{"compound": "clean Pd(111)", "system": "reaction N2H4 → NH2* + NH2* (dissociative adsorption), 1.05 nm² simulation cell", "method": "transition-state theory on r2SCAN+rVV10", "remark": "this method missed its lab check on barriers; r2SCAN+rVV10's magnetism here may be an artefact", "log10 k (s⁻¹) for barrier crossing from the adsorbed state, 100 °C": 1.8, "log10 k (s⁻¹) for barrier crossing from the adsorbed state, 200 °C": 4.1, "log10 k (s⁻¹) for barrier crossing from the adsorbed state, 300 °C": 5.6, "log10 k (s⁻¹) for barrier crossing from the adsorbed state, 400 °C": 6.7}
{"compound": "ordered Hf0.5Zr0.5O2", "space_group": "Pc", "system": "substitutional S on the O site (SO), O site, CN = 2 Hf + 2 Zr, ⟨d⟩ = 2.19 Å, M = 0 μB (q = +4) and 1 μB (q = +3), metastable geometry for q = +3", "method": "HISS", "remark": "it has rearranged away from the named sites; one charge is never the lowest (negative U); an unsure charge correction; such values missed their lab check", "vertical emission energy for recombination of a conduction band electron with the defect in charge state +4 [eV]": 0.72, "vertical photoionisation energy for electron release from charge state +3 [eV]": 6.14}
{"compound": "gas-phase dissociative ionization e⁻ + CoCp(C4H6) → Co(C4H6) + Cp⁺ + 2 e⁻", "system": "ligand: butadiene", "method": "B2GP-PLYP-D3(BJ)//ωB97X-D3(BJ)", "remark": "not checked against measurements; the double hybrid and the other functionals disagree; a ground state's spin is unsure", "0 K thermochemical threshold energy [eV]": 13.65}
{"compound": "substitutional carbon (C_O) with additional hydrogen near the a-HfO2/a-InGa3Zn2O8 heterointerface", "system": "within non-crystalline HfO2, 0.1 Å from interface no. 1", "method": "HSE06", "remark": "one site in one model; a metastable level; the glass itself may hold the carrier; includes a wider rearrangement of the stack; its depth differs with its charge; this method missed its lab check", "thermodynamic transition level ε(+2/+1) relative to the valence band maximum of amorphous InGa3Zn2O8 [eV]": 2.76}
{"compound": "reaction [FeI(H2O)5]²⁺(aq) + I⁻(aq) ⇌ [FeI2(H2O)4]⁺(aq) + H2O", "method": "PBE0-D3(BJ)/SMD//B3LYP-D4 with no outer waters", "remark": "the same calculation in ωB97M-V/SMD missed its lab check; the method's mean absolute error on like measurements is 10.0 log units", "log K for binding at 25 °C": 7.2}
{"compound": "monoclinic ZrO2", "space_group": "P21/c", "system": "Ru on Zr's site, charge 0, spin 1, about C1 symmetry, nucleus: O with 1 Ru at 2.02 Å and 2 Zr at 2.12 to 2.18 Å, 2.02 Å from the atom with the most spin", "method": "HSE06", "isotropic part of the ¹⁷O hyperfine tensor [MHz]": -1.31, "axial component of the ¹⁷O hyperfine tensor, (A∥ − A_iso)/2 [MHz]": -5.51, "¹⁷O quadrupolar coupling constant C_Q [MHz]": -4.99, "η_Q": 0.22, "site spin magnetisation (Voronoi-cell integration) [electrons]": 0.052, "p contribution to the site's PAW-sphere spin magnetisation [electrons]": 0.034}
{"compound": "tetragonal (P42/nmc) ZrO2 with Mg on 6.25% of the cation sites and Mo on 6.25% of the cation sites", "system": "stress-free, one quasi-random Zr28Mg2Mo2O64 cell", "method": "HSE06", "remark": "not checked against measurements; the tetragonal cell is distorted, and is tetragonal only on average", "shortest lattice parameter of the pseudocubic cell [Å]": 5.076, "intermediate pseudocubic lattice parameter [Å]": 5.097, "length of the longest pseudocubic cell edge [Å]": 5.206}
{"compound": "diamond cubic Si", "system": "N–Bi complex (N_i–Bi_Si), spin-polarized, total moment 0 μB at charge state +2 and 1 μB at charge state +1", "method": "HSE06", "remark": "such energies were too low in their lab check", "vertical emission energy for recombination of a conduction band electron with the defect in charge state +2 [eV]": 0.86, "vertical photoionization energy for hole emission from charge state +2 [eV]": 0.28}
{"compound": "one nitrogen atom introduced into the amorphous Ta50N32O18 structure", "system": "in one simulation cell, at the highest saddle point of the most favorable long-range diffusion path, 2.01, 2.02 and 2.10 Å from neighboring Ta atoms, excluding zero-point energy", "method": "RPBE on rescaled r2SCAN geometries", "remark": "not checked against measurements; a cell of the glass isn't fully settled; the settled glass's own saddles weren't calculated, which makes the barrier unsure; a most stable site has a host atom moved to another place, and a lower one may have been missed; exchange with the host's own atoms wasn't searched, and may be easier; for H in metallic glasses such barriers are mostly above the measured ones; a learned potential made the glass", "activation energy for diffusion [eV]": 2.33}
{"compound": "amorphous oxide with a metal composition of In:Ga:Zn = 1:1:4", "system": "O atom (neighbours Zn at 1.95 Å (which has 4 O), Zn at 1.95 Å (4 O), Zn at 1.98 Å (3 O), Zn at 2.03 Å (4 O); 2.63 Å from the defect) at an O vacancy (charge +1; the missing O was bonded to 4 Zn; nearest metals Zn at 1.8 Å, Zn at 2.1 Å, Zn at 3.1 Å, Zn at 3.2 Å and In at 3.4 Å)", "method": "r2SCAN", "remark": "not checked against measurements; a learned potential made the glass; it may ionize in a larger cell; this form is never the stable one in HSE06", "¹⁷O isotropic hyperfine coupling constant [MHz]": -75.3, "smallest-magnitude ¹⁷O A-tensor principal component [MHz]": -65.0, "¹⁷O HFC tensor principal value of intermediate magnitude [MHz]": -65.2, "principal ¹⁷O hyperfine coupling constant of largest magnitude [MHz]": -95.5}
{"compound": "clean Ti(0001)", "system": "ordered monolayer of the phosphonic acid C18H39O3P (R-PO(OH)2 → RPO3H* + ½ H2, R = octadecyl), 3.85 × 10¹⁴ molecules/cm², 2 per cell", "method": "optB88-vdW on rev-vdW-DF2 geometries", "remark": "not checked against measurements; r2SCAN+rVV10's magnetism here may be an artefact; noisy by about 0.05 eV", "bare-surface work function Φ_0 [eV]": 4.58}
{"compound": "β-Ga2O3", "space_group": "C2/m", "system": "vanadium (V, which isn't a vacancy) on Ga's site, charge 0, spin 1, on the Ga site with 6 O at a mean 2.00 Å, about Cs symmetry, nucleus: V with 6 O at 1.95 to 2.09 Å, part of the defect and with the most spin", "method": "HSE06", "remark": "not checked against measurements", "C_Q(⁵¹V) [MHz]": 8.00, "η_Q": 0.66}
{"compound": "BN", "space_group": "F-43m", "system": "H–vacancy complex (H_i–V_B), charge -2, C3v symmetry, atom: the defect's H, with 1 N as neighbours", "method": "r2SCAN", "largest principal self-force constant with all other atoms frozen [eV/Å²]": 28.6, "middle eigenvalue of the on-site force-constant matrix with all other atoms held fixed [eV/Å²]": 5.11, "on-site IFC (softest axis, other atoms fixed) [eV/Å²]": 4.92, "harmonic ZPE(H) − ZPE(D) [meV]": 90}
{"compound": "bixbyite Y2O3", "system": "substitutional Fe on the Y site (FeY), Y site in a shell of 6 O, mean radius 2.28 Å, charge states 0 and -1 with net moments of 5 μB and 4 μB respectively", "method": "HISS", "remark": "the host also self-traps holes; such values missed their lab check", "free-to-bound emission linewidth at 0 K (hole capture in charge state -1) [eV]": 0.63}
{"compound": "wurtzite GaN", "space_group": "P63mc", "system": "Fe on Ga's site next to interstitial Be, charge +2, spin 5/2, about Cs symmetry, nucleus: Fe with 4 N at 1.95 to 2.10 Å, part of the defect and with the most spin", "method": "HSE06", "remark": "transition-metal guests' couplings missed their lab check; the orbital term is left out, and may be large", "isotropic component of the ⁵⁷Fe A tensor [MHz]": -14.8, "⁵⁷Fe dipolar hyperfine parameter A_dip (A∥ = A_iso + 2A_dip) [MHz]": -0.16}
{"compound": "Al(CH3CH(CH2)CH3)2(C5H5)_ads → Al(CH3CH(CH2)CH3)(C5H5)_ads + CH3CH(CH2)CH3_ads on the Al-terminated Ni2Al3 (10-11) surface", "method": "harmonic transition-state theory on r2SCAN+rVV10//rev-vdW-DF2", "remark": "the same calculation in rev-vdW-DF2 missed its lab check on barriers; an adsorbate's ring lies on the surface, and has nearly left its metal", "log10(k_f/s⁻¹) at 200 °C": 8.1, "log10(k_f/s⁻¹) at 300 °C": 8.8, "log10(k_f/s⁻¹) at 400 °C": 9.3}
{"compound": "initially clean amorphous HfO2 after adsorption of 10.0 HCl/nm²", "system": "in-plane supercell area: 1.20 nm2", "method": "r2SCAN+rVV10", "remark": "a rebuilt layer, which a real surface needn't reach; one patch of a glass that a learned potential made", "mean q_Bader(O) before modification, lifted surface O bonded to 1 added H atoms [e]": -1.36, "post-modification mean Bader charge, lifted surface O bonded to 1 added H [e]": -1.31, "mean intact O–Hf back-bond length prior to modification for a raised surface O atom that binds 1 added H [Å]": 2.154, "avg. O–Hf backbond length, post-modification (intact bonds only, raised surface O with 1 added H attached) [Å]": 2.084}
{"compound": "reaction PtCl2(CO)2* + H* → PtCl(CO)2* + HCl* on Si-terminated PtSi(011) (axes b < a < c) precovered with 2.5 H per nm²", "system": "periodic surface cell of 1.58 square nanometres", "method": "harmonic transition-state theory on RPBE//rev-vdW-DF2", "remark": "a pose with a barely broken bond is lower; an adsorbed state may be short-lived; it may split as it lands; the barrier may be too high, as the path starts above the reactants' lowest state; may be too fast, as any rise to the separated fragments isn't counted", "lg(k_f/s⁻¹) at 200 °C, site-normalised, unit coverages": 2.3, "lg(k_f/s⁻¹) at 300 °C, site-normalised, unit coverages": 4.2, "lg(k_f/s⁻¹) at 400 °C, site-normalised, unit coverages": 5.5}
{"compound": "wurtzite AlN", "space_group": "P63mc", "system": "vacancy–Ge complex (VAl–GeAl), charge +1, spin 3/2, about Cs symmetry, nucleus: Al with 4 N at 1.87 to 1.88 Å, 1.88 Å from the atom with the most spin, mean of 2 alike", "method": "PBEsol on HSE06 geometries", "remark": "the sign means little, as η is near 1", "aluminum-27 nuclear quadrupole coupling eQV_zz/h [MHz]": -2.80}
{"compound": "α-cristobalite SiO2(101) with a single-silanol density of 4.9 nm⁻²", "system": "band of the O-H stretch of hydrogen-bonded OH bonded to Si (one mode per cell) at the reacting site after the step O-SiMe3* + ZrCl4 → O-ZrCl3* + SiMe3Cl (earlier: SiMe3(NMe2) binds at O-H and loses NMe2 as HNMe2), slab model with a cell area of 1.6 nm²", "method": "rev-vdW-DF2", "remark": "not checked against measurements; the product may have lower forms", "IR intensity per cell from the dynamic dipole normal to the surface [km/mol]": 120}
{"compound": "clean Ag(111)", "system": "ordered monolayer of the carboxylic acid C8H8O2 (R-COOH → RCOO* + ½ H2, R = benzyl), 3.97 × 10¹⁴ molecules/cm², 2 per cell", "method": "r2SCAN+rVV10 on rev-vdW-DF2 geometries", "remark": "not checked against measurements", "grafting energy per molecule from the vapour onto the ungrafted surface (favourable when negative) [eV]": -0.91, "bare-surface work function Φ_0 [eV]": 4.53}
{"compound": "the aqueous cleavage of the Ge-Si bond of GeH2(SiH3)-SiH3 (a cluster model of SiGe) by water", "system": "1 further explicit water, in pure water, direct path with no adduct", "method": "LC-ωPBE-D3(BJ)/SMD//B3LYP-D4", "remark": "this method missed its lab check; ωB97M-V's barriers for Ge and SiGe are far above those from measured etch rates", "Gibbs free energy barrier at 25 °C (largest rise from the reactants or any preceding minimum) [kJ/mol]": 222.7, "lg(k/s⁻¹) per bond from Eyring theory in pure H2O at 25 °C": -26.2}
{"compound": "the reaction Ti(CH3)2Cp2(g) + 2 SiHCl3(g) + 6 H2(g) → TiSi2(s) + 6 C2H4(g) + 6 HCl(g)", "method": "ωB97M-V with measured sublimation enthalpies and rev-vdW-DF2's formation energy of the solid", "remark": "this method missed its lab check", "heat of reaction at 298 K (ΔH) [eV]": 5.07}
{"compound": "the gas-phase dissociative electron attachment e⁻ + WCl5(NEt2) → WCl4(NEt2) + Cl⁻", "method": "B2GP-PLYP-D3(BJ)//ωB97X-D3(BJ)", "remark": "not checked against measurements", "0 K thermochemical threshold energy [eV]": -1.08}